Simulation summary

ωB97M-V//r2SCAN+rVV10 gives H2 adsorbed on methylated amorphous SiO2 (a model of SiOCH), with 2.8 Si-CH3 and 1.4 OH per nm², carrying the product of O-H* + Mo(NtBu)2(NMe2)2 → O-Mo(NtBu)2(NMe2)* + HNMe2 (1.45 nm² cell) (remark: not checked against measurements; one patch of a glass that a learned potential made; the reference surface relaxed to a lower form; the slab may have a lower form) a molecular adsorption energy (negative if bound) of -0.09 eV.
r2SCAN+rVV10 predicts that single Ta atom on freestanding monolayer 1H-MoS2 with an O_S substitutional defect in the upper face (adsorption geometry, approach from the underside) (remark: this method missed its lab check) has a height above the sheet's mid-plane of -2.44 Å.
DFT-r2SCAN predicts that the 11 non-hydroxyl O atoms (those within 4 Å of the defect) at interstitial H (charge +1; as a hydroxyl; nearest metals Zn at 2.4 Å, Zn at 2.4 Å, In at 2.6 Å, Zn at 2.8 Å and Zn at 2.9 Å) in amorphous 3:1:1 indium-gallium-zinc oxide (remark: not checked against measurements; a learned potential made the glass; without the cell's charged background, about 0.2 eV higher per unit of positive charge) has a mean initial-state O 1s binding-energy shift (relative to the same atoms without the defect) of 0.17 eV.
DFT-r2SCAN gives the Σ3 (441)/(225)[1-10] asymmetric tilt grain boundary in CsCl-type NiAl (remark: not checked against measurements; a lower structure may exist) a grain boundary energy of 0.837 J/m² and an excess volume per area of 0.33 Å.
LAK gives O-vacancy defect in a sandwich of Ru(0001), amorphous Al2O3 and Ru(0001) (in a-Al2O3, 7.5 Å from the outermost atomic plane of the electrode at interface 2, coordinated by 3 Al, 10.5×10¹³ cm⁻²) (remark: one site in one model; includes a wider rearrangement of the stack; far spins add noise; not checked against measurements) a formation energy at the electrode's Fermi level (against O2 molecules) of 4.67 eV, a scavenging energy to move this site's O into the electrode (negative if favourable) (between the electrode's inner atoms) of 5.69 eV and an energy to move this site's O to the nearer interface (negative if favourable) of 1.54 eV.
PBEsol + non-self-consistent spin-orbit coupling on rescaled r2SCAN geometries predicts that an unsupported 3.09-nm-thick nanosheet with (10-10) faces, made of hexagonal Os (osmium) (space group P63/mmc) (26 atomic layers thick, both Os surface layers 0.79 Å above the subsurface layer as cut, current in the [0001] direction at 300 K) (remark: not checked against measurements; functionals differ widely on its moments) has a ballistic conductance per width of 36.2 G₀/nm, a ballistic conductance per cross-sectional area of 0.912 ×10¹⁵ S/m², a ratio to the bulk's ballistic conductance per area of 0.654 and a ratio to the bulk's conductivity (at the same constant relaxation time) of 0.488.
optB88-vdW//r2SCAN+rVV10 gives an inhibitor layer of acetylacetone (enol) (bound by Hacac + OH* → C5H7O2* + H2O) on amorphous Al2O3 with 7.2 OH per nm² (1.11 nm² cell) (remark: r2SCAN+rVV10 missed its lab check on layers' densities and losses; one patch of a glass that a learned potential made; the slab has a lower form) a reaction energy per added molecule (from 0 to 0.9 per nm²) of -0.74 eV, a reaction energy per added molecule (from 0.9 to 1.8 per nm²) of -0.71 eV, a reaction energy per added molecule (from 1.8 to 2.7 per nm²) of -0.17 eV, a reaction energy per added molecule (from 2.7 to 3.6 per nm²) of -0.04 eV and a reaction energy per added molecule (from 3.6 to 4.5 per nm²) of 0.86 eV.
RPBE on rescaled rev-vdW-DF2 geometries predicts that the F_Si defect 3.1 Å beneath the Ni-terminated (100) surface of δ-Ni2Si (cell edges b₀ < a₀ < c₀) (remark: the same calculation in rev-vdW-DF2 missed its lab check on pure metals; the clean slab may be magnetic) has a substitution energy (F taken from gaseous HF minus ½ H2, Si returned to solid Si) of 4.29 eV.
DFT-PBEsol gives rutile TiO2 with 1 Ti replaced by Al and 1 by Sb in a supercell of 8 formula units (lowest-energy config. found, stress = 0, SG Cm, ideal rutile axes, a ≤ b) (remark: not checked against measurements) a lattice constant a of 4.588 Å, a lattice constant b of 4.588 Å, a lattice constant c of 2.956 Å, a volume per formula unit of 31.10 Å³ and a largest deviation of a cell angle from 90° of 0.1 degrees.
RPBE//r2SCAN+rVV10 gives the reaction Hf(tfac)4* + 4 H* (on O) → Hf vacancy holding 4 H + Hf(tfac)4(g) (tfac = trifluoroacetylacetonate) at a top Hf atom (originally bonded to 6 O) on clean m-HfO2(-111) (simulation cell with a 1.31 nm² cross-section parallel to the surface) (remark: not checked against measurements; a state may be metastable; crowded by its periodic images) a desorption energy of the etch product of -0.89 eV.
RPBE + defect scattering theory predicts that an Al interstitial in cubic CaAl2 (space group Fd-3m) (remark: not checked against measurements; a host atom left its site as it relaxed) has a residual resistivity in the dilute limit of 11.9 μΩ cm per at.%.
LAK ΔSCF on r2SCAN geometries predicts that a Zn atom (neighbours O at 1.98, 2.06, 2.09 and 2.19 Å; H at 1.81 Å; nearest metal In at 3.15 Å; 1.81 Å from the defect) at interstitial H (charge -1; as H on metal; nearest metals Zn at 1.8 Å, In at 1.9 Å, Ga at 2.9 Å, Zn at 3.1 Å and In at 3.1 Å) in amorphous 3:2:1 indium-gallium-zinc oxide (remark: not checked against measurements; a learned potential made the glass; usually not the lowest form at this charge; without the cell's charged background, about 0.2 eV higher per unit of positive charge) has a core-level Zn 2p binding-energy shift (relative to its element's mean in the defect-free film) of -0.15 eV.
DD-RSH-CAM gives N at an interstitial site in wurtzite cadmium selenide (remark: a lower state may be missing; a charge may not be stable; this method missed its lab check) a highest stable charge of 2 e and a lowest stable charge of -1 e.
r2SCAN+rVV10 gives the reaction HF(g) → HF(surface, split or whole) on HF-covered Si(111):H (one H atop each top-layer Si atom, 5.2 adsorbed HF per nm²) (simulation cell with a 1.15 nm² cross-section parallel to the surface) (remark: this method missed its lab check on metals; a rebuilt layer, which a real surface needn't reach) a mean reaction energy (from zero up to this coverage) of -1.08 eV and a mean reaction energy (from 3.5 per nm² up to this coverage) of -1.01 eV.
rev-vdW-DF2 gives an ordered monolayer of the amine C18H39N (R-NH2 → RNH2*, R = octadecyl) on TiO2(101) (anatase, clean surface) (packing density 5.17 molecules/nm², 2 per supercell) (remark: this kind of calculation missed its lab check; such tilts were far too large) a mean tilt of the tails from the surface normal of 26.5 degrees.
ωB97X-D3(BJ) predicts that the entrance-channel complex of the gas-phase CrO2Cl2 + AlH3 → CrH(O)2Cl + AlH2Cl exchange reaction (singlet state) has an entropy at 298 K and 1 bar relative to the separated reactants of -121.1 J/(mol K), a O-Al distance (additional bond between the two reactants) of 2.06 Å, a O-Al Mayer bond order (additional bond between the two reactants) of 0.33 and a total Hirshfeld charge on the first reactant's atoms of 0.20 e.
PBEsol + Landauer transport gives O at the Σ13 (431)[-111] symmetric tilt grain boundary in fcc Cu (substituting for Cu, 3.07 solute atoms per nm²) (remark: the same calculation in r2SCAN missed its lab check on pure metals' clean boundaries; may not be converged) a specific resistance added to the clean boundary's of 0.476 fΩ m², a specific resistance of 0.617 fΩ m², a mean electron reflection probability of 41.7 % and a Landauer conductance per area of 0.6751 ×10¹⁵ S/m².
rev-vdW-DF2 predicts that Ru(CH3C(O)CC(CH3)O)(acac)2 adsorbed on Ru/Si-terminated CsCl-type RuSi(110) (acac: acetylacetonate) has a shortest bond from adsorbate Ru to surface Si of 2.52 Å, a shortest bond from adsorbate Ru to surface Ru of 2.93 Å, a shortest bond from adsorbate C to surface Ru of 2.13 Å, a shortest bond from adsorbate O to surface Si of 1.80 Å, a longest C-C bond length within the adsorbate of 1.51 Å and a longest Ru-O bond length within the adsorbate of 2.17 Å.
DFT-r2SCAN predicts that CuTe2 (space group Pa-3) has a lattice constant a of 6.640 Å. In experiments on it, a = 6.6 Å.
rev-vdW-DF2 predicts that N2H4(ad) on an Ir(111) slab preloaded with 3.1 acac ligands per nm² (1.61 nm² cell, acac: acetylacetonate) (remark: the layer rearranges into a higher form than its reference, and a lower one may exist; the layer has a lower arrangement that the search missed; the search may have missed a lower arrangement of the layer) has a shortest bond from adsorbate N to surface Ir of 2.10 Å, a longest N-H bond length within the adsorbate of 1.05 Å and a N-N bond length within the adsorbate of 1.47 Å.
r2SCAN with HSE06 band edges gives Cr at an interstitial site in wurtzite aluminum nitride (remark: a lower state may be missing; less sure for a partly filled d or f shell; an unsure finite-size correction; the host's gap may be too narrow) a transition level above valence band (+3/+2) of 2.00 eV, a transition level below conduction band (+3/+2) of 3.60 eV, a transition level above valence band (+2/+1) of 2.89 eV and a transition level below conduction band (+2/+1) of 2.70 eV.
DFT-r2SCAN predicts that an O atom (bonded to 1 In, 1 Ga and 2 Zn; 2.82 Å from the defect) at interstitial H (charge +1; as a hydroxyl; nearest metals Zn at 2.3 Å, Zn at 2.5 Å, In at 2.7 Å, Ga at 2.9 Å and Ga at 3.0 Å) in amorphous 2:2:1 indium-gallium-zinc oxide (remark: not checked against measurements; a learned potential made the glass; includes a lasting rearrangement of the glass; without the cell's charged background, about 0.2 eV higher per unit of positive charge; with the core hole its sign may differ) has an initial-state O 1s binding-energy shift (relative to its element's mean in the defect-free film) of 0.74 eV and an initial-state O 1s binding-energy shift (relative to the same atom without the defect) of 0.07 eV.
RPBE//r2SCAN+rVV10 predicts that the removal of one surface atom as H2O(g) on fluorinated rutile SnO2(110) surface (4.7 terminal and 4.7 bridging F per nm²) after adsorption of 3.1 HF per nm² (simulation cell with a 1.29 nm² cross-section parallel to the surface) (remark: not checked against measurements; a rebuilt layer, which a real surface needn't reach; an upper bound; sensitive to the slab's thickness) has a removal energy (at the easiest site found, with any ligands taken from the surface) of 1.49 eV.
r2SCAN+rVV10 gives In_Sn in free-standing monolayer SnO (remark: the carrier is lower when delocalised; an unsure charge correction; such values missed their lab check) a transition level above valence band (-1/-2) of 4.13 eV, a transition level below conduction band (-1/-2) of -0.72 eV and a transition level relative to the vacuum level (-1/-2) of -1.72 eV.
a collision-limit estimate on ωB97M-V//PBE0-D3(BJ) gives the gas-phase reaction MoF(OH)4 → Mo(OH)4 + F (remark: not checked against measurements) a log10 of an upper bound on the high-pressure rate constant in s⁻¹ (200 °C) of -30.8, a log10 of an upper bound on the high-pressure rate constant in s⁻¹ (300 °C) of -22.3 and a log10 of an upper bound on the high-pressure rate constant in s⁻¹ (400 °C) of -16.4.
rev-vdW-DF2 gives CoP (space group Pnma) a highest phonon frequency, without LO-TO splitting of 432 cm-1, a zero-point energy of 0.050 eV/atom and a vibrational entropy at 298 K per mole of formula units of 44.4 J/(mol K).
DFT-r2SCAN predicts that an In atom (with a share of the trapped electrons; neighbours O at 2.08, 2.09 and 2.20 Å; nearest metal In at 2.75 Å; 2.76 Å from the defect) at interstitial H (charge -1; as a hydroxyl; nearest metals Zn at 2.4 Å, Ga at 2.4 Å, Zn at 2.5 Å, In at 2.7 Å and In at 2.8 Å) in non-crystalline InGaZnO4 (remark: such values missed their lab check, which had only other elements; a learned potential made the glass; metals trap two of the electrons, and in HSE06 such forms are almost never as stable as charge +1; the sign means little, as η is near 1) has a quadrupole coupling C_Q of ¹¹⁵In of 307 MHz and a field-gradient asymmetry η of 0.87.
ωB97M-V without VV10//ωB97X-D3(BJ) gives gaseous IrCp(NH3) (name: ammine(cyclopentadienyl)iridium) a dipole moment of 4.53 D.
a collision-limit estimate on ωB97M-V//PBE0-D3(BJ) predicts that the gas-phase reaction Mo(OMe)4 → Mo(OMe)3 + OMe (remark: not checked against measurements; a ground state's spin is unsure) has a log10 of an upper bound on the high-pressure rate constant in s⁻¹ (200 °C) of -14.0, a log10 of an upper bound on the high-pressure rate constant in s⁻¹ (300 °C) of -8.1 and a log10 of an upper bound on the high-pressure rate constant in s⁻¹ (400 °C) of -3.9.
B2GP-PLYP-D3(BJ)//ωB97X-D3(BJ) predicts that electron-impact cracking of TaCl2Br2 gas to TaClBr2⁺ + Cl + 2e⁻ (remark: not checked against measurements) has a thermochemical threshold energy at 0 K of 11.74 eV.
DD-r2SCAN predicts that a Li substitutional on Zn in zincite (zinc oxide) (spin magnetic moments of 1 and 0 μB in charge states 0 and -1, respectively) (remark: this level is far from its measurements; such values missed their lab check) has an effective phonon energy (charge 0, along the 0/-1 configuration coordinate) of 24 meV, a relaxation energy (charge -1, from the geometry of charge 0) of 1.19 eV, a Huang Rhys factor (charge -1, from the geometry of charge 0) of 32, an effective phonon energy (charge -1, along the 0/-1 configuration coordinate) of 34 meV and an emission width at 0 K (electron capture at charge 0) of 0.49 eV.
PBEsol + Boltzmann transport predicts that L10 TiAl(111) with one adsorbed Cl atom per cell (111 Å² surface supercell) (remark: the same calculation in r2SCAN missed its lab check on pure metals) has a diffuseness 1 - p of electron scattering (share of drift momentum lost, 0 if specular) of 0.852, an added resistivity times thickness per surface of a thick film (averaged over current directions) of 15.13 μΩ cm nm, an added resistivity times thickness per surface of a thick film (current along [1-10]) of 12.00 μΩ cm nm, an added resistivity times thickness per surface of a thick film (current along [11-2]) of 18.25 μΩ cm nm, a diffuse-scattering cross-section per defect of 0.8 Å² and a rise in resistivity times thickness over the clean surface's, scaled to one defect per nm² of 0.14 μΩ cm nm.